First-principles data

- tantalum nitride (space group P-6m2, #187), (10-10) cleavage through a layer of substitutional Cu on Ta sites, WC-type lattice, Cu density 2.95 nm⁻² or 1 in 4 primitive plane cells, charge-neutral cell, cut between atomic layers 1.70 Å apart, exposing N on one side and Ta on the other: PBEsol on rescaled r2SCAN geometries (remark: not checked against measurements; may be of another magnetic state) change in the rigid work of separation per Cu atom (from the pure crystal's) -3.57 eV, peak traction (in rigid separation, estimated at r2SCAN's peak opening) 44.4 GPa, relative change in the peak traction (from the pure crystal's, estimated at r2SCAN's peak opening) -29.5 %
- NiAl (space group Pm-3m), cleavage through a sheet of Cu on Ni sites in the (110) plane, 2.16 Cu per nm² or 1 per 4 primitive cells of the plane, neutral cell, cut between atomic planes 2.02 Å apart, with Ni and Al outermost on both sides: r²SCAN (remark: not checked against measurements) change in the rigid work of separation per Cu atom (from the pure crystal's) -0.40 eV, peak traction (in rigid separation) 27.3 GPa, relative change in the peak traction (from the pure crystal's) -2.5 %
- rhodium (space group Fm-3m, #225), (111) cleavage through a layer of substitutional Cu on Rh sites, Cu coverage 4.0 atoms nm⁻² or 1 per 4 primitive 1×1 cells, no net cell charge, cleavage through a 2.19 Å interlayer gap: r2SCAN+rVV10 on r2SCAN geometries (remark: not checked against measurements; r2SCAN probably overstates the clean faces' magnetism) change in the rigid work of separation per Cu atom (from the pure crystal's) -0.40 eV, peak traction (in rigid separation, estimated at r2SCAN's peak opening) 35.0 GPa, relative change in the peak traction (from the pure crystal's, estimated at r2SCAN's peak opening) -5.7 %